Calculated properties

crystal; space group; method; remark; magnetic moment per atom [μB per atom]; measured
LiMnS₂; Pnnm; DFT-r2SCAN; -; 0.00; -
BeAlF5; P321; r2SCAN+rVV10; -; 0.00; -
K₂CdSnS₄; C2; DFT-PBEsol; -; 0.00; -
LiZrIn₂; Cmmm; DFT-r2SCAN; -; 0.00; -
KGeCl3; R3c; r2SCAN+rVV10; -; 0.00; -
LaIrB; P2₁/c; DFT-PBE; -; 0.00; -
LuPt₂Si; P6₃/mmc; DFT-PBEsol; -; 0.00; -
HoAl₂; Fd3̄m; DFT-r2SCAN; 4f moments left out; 0.00; saturation moment per atom = 3.05 μB
IrReAs₂Te₂; P2₁; r2SCAN+rVV10; -; 0.00; -
CaBN; Pnma; DFT-r2SCAN; -; 0.00; -
PbHgO₂; R3̄m; optB86b-vdW; -; 0.00; -
ScFeP; Pnma; DFT-r2SCAN; -; 0.67; -
Ba₂S₃; Ibam; r2SCAN+rVV10; -; 0.00; -
LiRuGaAl; F4̄3m; DFT-PBE; -; 0.00; -
Li₂Si₂O₅; Ccc2; DFT-r2SCAN; -; 0.00; -
ScTaS₄; I4̄; DFT-r2SCAN; -; 0.00; -